Calculated properties

When nickel(111) on a sodium tantalate (120) substrate is calculated with r²SCAN+rVV10 (remark: this method failed a lab check: a work of adhesion's change between two substrates), the work of separation W_sep is 1.11 J/m2, the effective work of adhesion min(W_sep, 2γ_metal) is 1.11 J/m2 and the equilibrium wetting angle θeq is 123 °.

We ran r²SCAN+rVV10 on a bcc lithium(100)/hexagonal Ta₄AlC₃(0001) stack, coincidence cell 2 and found that its work of separation W_sep is 2.18 J/m2, its shortest interatomic distance across the interface is 2.55 angstrom and its Φ(Li) − Φ(Ta₄AlC₃) is -1.40 eV.